Simulation summary

amorphous InGaZnO4 (cooled at 270 K/ps), O atom (bonded to 1 In, 1 Ga and 1 Zn; 2.57 Å from the defect) at interstitial H (charge -1; as a hydroxyl; nearest metals Ga at 2.4 Å, In at 2.6 Å, In at 2.6 Å, Zn at 3.0 Å and Ga at 3.2 Å) by LAK on r2SCAN geometries (remark: such values missed their lab check; a learned potential made the glass; it may ionize in a larger cell; metals trap two of the electrons, and in HSE06 such forms are almost never as stable as charge +1; includes a lasting rearrangement of the glass) => quadrupole coupling C_Q of ¹⁷O 4.68 MHz